Si(100) 2×1 with both atoms of every dimer bearing one H, etch step (*Si)SiCl3 + HCl(g) → *SiH + SiCl4(g) (HCl breaking the last Si-Si back bond; once the site has reacted with 2 HCl), 1.18 nm² surface cell; rev-vdW-DF2//r²SCAN+rVV10 (remark: r2SCAN+rVV10 missed its lab check on barriers; a lower path may exist; other bonds change too); Ea from the adsorbed state 2.07 eV; transition state energy with respect to the separated reactants 1.90 eV; ETS − E_products(ads) 1.56 eV
SiO2(0001) (α-quartz, 9.7 geminal SiOH/nm²), etch step (*O)2SiF2 + FNO(g) → (*O)SiF3 + *ONO (FNO breaking the Si-O back bond), 1.44 nm² surface cell; rev-vdW-DF2//r²SCAN+rVV10 (remark: r2SCAN+rVV10 missed its lab check on barriers; a lower path may exist); Ea (from the adsorbed state) 1.04 eV; TS energy relative to isolated reactants 0.65 eV; back-reaction barrier 0.10 eV
bare Cu(111) surface, reaction pyrrole → NC4H4* + H* (by N-H scission), 0.88 nm² supercell; optB88-vdW//r²SCAN+rVV10 (remark: r2SCAN+rVV10 missed its lab check on barriers); activation barrier relative to the adsorbed state 1.34 eV; ETS relative to the separated reactants 0.64 eV
disordered RuO2 layer on Ru(0001), with 3.8 OH per nm² (a model of ruthenium's native oxide), reaction Hacac → C5H7O2* + H* (by C-H scission; Hacac = acetylacetone (enol)), 1.57 nm² cell; r²SCAN+rVV10 (remark: this method missed its lab check on barriers; a structure isn't fully relaxed; its electronic state is in doubt; one patch of a glass that a learned potential made; the path was followed in a higher electronic state); activation barrier relative to the adsorbed state 1.09 eV; ETS relative to the separated reactants -0.33 eV
amorphous InGaZnO4 with 6.9 OH/nm², reaction O-H* + O-SiH3* → (O)2SiH2* + H2 (later ligand exchange; following O-H* + SiH3(NiPr2) → O-SiH3* + HNiPr2; the grafted Si is bonded to one O of the surface), 1.16 nm² surface cell; r²SCAN+rVV10 (remark: this method missed its lab check on barriers; a higher saddle may lie on the way; may be largely strain; one patch of a glass that a learned potential made); Ea 1.13 eV; barrier for the back reaction of the adsorbed products 1.96 eV
amorphous Si3N4, surface groups: 4.3 NH2/nm² + 4.3 NH/nm², reaction [C2H3O2]* + Hf(OiPr)4 → OiPr* + [C2H3O2]Hf(OiPr)3 (Hf(OiPr)4 = tetraisopropoxohafnium) at a full inhibitor layer of acetic acid (bound by AcOH + NH2* → C2H3O2* + NH3; 4.3 per nm²), less one molecule per cell,, 1.16 nm² supercell; rev-vdW-DF2//r²SCAN+rVV10 (remark: not checked against measurements; crowded by its periodic images; from a constrained structure, not a true saddle; its edge-sharing tetrahedra may be unusually reactive; one patch of a glass that a learned potential made; the slab has a lower form); activation barrier relative to the adsorbed state 1.98 eV
bare W(110) surface, reaction HCOOH → CHO2* + H* (by C-H scission), 1.13 nm² supercell; RPBE//r²SCAN+rVV10 (remark: r2SCAN+rVV10 missed its lab check on barriers); activation barrier relative to the adsorbed state 0.37 eV; ETS relative to the separated reactants -0.38 eV
amorphous Al2O3 with 7.2 F per nm², reaction F* + HfCl4 → Cl* + HfFCl3, 1.11 nm² cell; r²SCAN+rVV10 (remark: this method missed its lab check on barriers; a higher saddle may lie on the way; a lower path may exist; includes a rearrangement of the surface; one patch of a glass that a learned potential made; other bonds change too; the saddle may be that of another motion; the slab has a lower form); activation barrier relative to the adsorbed state 0.85 eV
otherwise adsorbate-free Al0.5Ga0.5N(10-10) surface, reaction NH3(g) + CH3* → NH2* + CH4(g) (exchange with a surface group; the molecule's H atom bonds to the surface group's C atom, and the rest of the molecule stays on the surface) at a surface Ga atom, H on an adjacent N, 1.27 nm² surface cell; RPBE//r²SCAN+rVV10 (remark: not checked against measurements; a higher saddle may lie on the way; one random arrangement of the alloy; the barrier may be largely the molecule's release from another site; the saddle covers only a later part of the step); Ea from the adsorbed state 1.53 eV; ETS relative to separated reactants 0.50 eV; barrier for the back reaction of the adsorbed products 0.76 eV
H-covered 4H-SiC(000-1), reaction SiH2Cl2(g) + H* → SiH2Cl* + HCl(g) (exchange with a surface group; the two bonds swap partners) at a surface C atom, 0.98 nm² cell; HSE06-D3(BJ)//r²SCAN+rVV10 with a ωB97M-V cluster correction (remark: not checked against measurements); activation energy Ea measured from the adsorbed state 2.60 eV; TS energy relative to isolated reactants 2.22 eV; transition-state energy relative to the adsorbed products 2.17 eV; overall energy barrier including desorption (largest rise from any state to a subsequent one) 2.60 eV
otherwise clean Ge(001)-2×1, reaction SiH2Cl* → SiH2* + Cl* (decomposition of an adsorbed fragment; the group's Cl moves to a surface Ge atom that is bonded to its site, and its Si atom bonds to a surface Ge atom that is bonded to its site) at neighbouring atoms of two dimers in one row (Ge-SiH2Cl and Ge-Cl), 2.56 nm² cell; HSE06-D3(BJ)//r²SCAN+rVV10 (remark: r2SCAN+rVV10 missed its lab check on barriers); Ea 0.69 eV; reverse barrier height Eb,rev 0.46 eV
bare TiN(100), reaction C4H9S* → C4H8 + SH* at a full inhibitor layer of butanethiol (bound by BuSH → C4H9S* + ½ H2; 5.6 per nm²), 1.78 nm² cell; optB88-vdW//r²SCAN+rVV10 (remark: r2SCAN+rVV10 missed its lab check on layers' densities and losses); Ea 2.65 eV; maximum activation energy from any minimum along the reaction path 2.71 eV; reaction energy ΔE, products in the adsorbed state 0.65 eV; energy of reaction to the separated products 1.16 eV; desorption energy of the gaseous by-product 0.51 eV
ZrSiO4 with an amorphous structure, reaction Si-O + H2O → Si-OH + H-O of one molecule with one Si-O bond, for cleavage of an individual 1.64 Å Si–O bond chosen for a low-lying transition state, target Si bearing 4 O, departing O shared by 1 Si and 2 Zr at 100° and 137° to that bond; PBE0-D3(BJ) on r²SCAN+rVV10 geometries (remark: barely checked against measurements; a learned potential made the glass; other bonds change too; probably about 0.2 eV too low, to judge by coupled cluster on molecules; the search is unsure in glasses with a metal; the highest of 2 saddles; includes the molecule's move from another atom, where it may react more easily; the attacked bond doesn't fully break); reaction barrier measured from the molecule's most stable state beside the bond 1.22 eV
SiOCN (amorphous, 11 at% H, model formula Si40O40N18C10H14), reaction Si-N + NH3 → Si-NH2 + H-N of one molecule with one Si-N bond, for the bond with the lowest-energy transition state found; r²SCAN+rVV10 (remark: barely checked against measurements; the glass is a bond-switching model; probably about 0.2 eV too low, to judge by coupled cluster on molecules; includes the molecule's move from another atom, where it may react more easily); reaction barrier measured from the molecule's most stable state beside the bond 0.73 eV
bare Ru(0001) surface, reaction EtOH → C2H5O* + H* (by C-H scission; EtOH = ethanol), 1.01 nm² supercell; optB88-vdW//r²SCAN+rVV10 (remark: r2SCAN+rVV10 missed its lab check on barriers); activation barrier relative to the adsorbed state 0.70 eV; ETS relative to the separated reactants -0.15 eV
amorphous MoO3 with an OH density of 4.1 nm⁻², as a model of native Mo oxide, reaction Hf(NMe2)4 → Hf(NMe2)3* + NMe2* (Hf(NMe2)4 = tetrakis(dimethylamido)hafnium) at a full inhibitor layer of ethanol (bound by EtOH + OH* → C2H5O* + H2O; 3.4 per nm²), less one molecule per cell,, 1.46 nm² supercell; optB88-vdW//r²SCAN+rVV10 (remark: not checked against measurements; a structure isn't fully relaxed; from a constrained structure, not a true saddle; one patch of a glass that a learned potential made); activation barrier relative to the adsorbed state 0.43 eV
Si(001)-(2×1) with all other surface sites capped by H, reaction Ge2H6(g) → GeH3* + GeH3* (dissociative adsorption) at neighbouring atoms of two dimers in one row (bare Ge and bare Ge), 2.36 nm² surface cell; r²SCAN+rVV10 (remark: this method missed its lab check on barriers); Ea from the adsorbed state 0.52 eV; ETS relative to separated reactants 0.05 eV; reverse barrier height Eb,rev 2.46 eV; overall kinetic barrier (largest cumulative energy climb between any state and a later one) 0.52 eV
bare Pd(111) surface, reaction SiMe3(NMe2) → SiMe3* + NMe2* (dissociative adsorption), 1.05 nm² surface cell; rev-vdW-DF2//r²SCAN+rVV10 (remark: r2SCAN+rVV10 missed its lab check on barriers; its electronic state is in doubt); Ea from the adsorbed state 1.14 eV; ETS relative to separated reactants -0.03 eV; reverse barrier height Eb,rev 0.62 eV; overall kinetic barrier (largest cumulative energy climb between any state and a later one) 1.14 eV
otherwise H-covered Si(001)-2×1, reaction SiHCl3(g) → SiHCl2* + Cl* (dissociative adsorption; SiHCl2 goes to the Sn atom and Cl to the Si atom) at the two atoms of one dimer (bare Si and bare Sn), 2.36 nm² cell; HSE06-D3(BJ)//r²SCAN+rVV10 (remark: r2SCAN+rVV10 missed its lab check on barriers); Ea from the adsorbed state 0.48 eV; ETS relative to separated reactants -0.07 eV; reverse barrier height Eb,rev 2.00 eV; overall kinetic barrier (largest cumulative energy climb between any state and a later one) 0.48 eV
amorphous HfO2 with 6.7 OH per nm², reaction Hf(NO3)4 → Hf(NO3)3* + NO3*, 1.19 nm² cell; optB88-vdW//r²SCAN+rVV10 (remark: r2SCAN+rVV10 missed its lab check on barriers; a higher saddle may lie on the way; a lower, reacted state exists; one patch of a glass that a learned potential made); activation barrier relative to the adsorbed state 0.28 eV
Cu2O(100) with 5.6 bridging OH per 100 Å² (model for the native oxide on copper), reaction O-H* + Ru(EtCp)(NC4H4) → O-Ru(EtCp)* + pyrrole (Ru(EtCp)(NC4H4) = (ethylcyclopentadienyl)(pyrrolyl)ruthenium), 1.43 nm² supercell; HSE06-D3(BJ)//r²SCAN+rVV10 (remark: r2SCAN+rVV10 missed its lab check on barriers; a higher saddle may lie on the way); activation barrier relative to the adsorbed state 1.69 eV; ETS relative to the separated reactants 0.41 eV